formula, case, theory, remark, shortest bond from adsorbate O to surface Nb [Å]
methanol adsorbed on clean Nb(110), "coverage 0.81 × 10¹⁴ cm⁻², molecular state", RPBE, "at best metastable, as a reacted form is lower in r2SCAN+rVV10", 2.53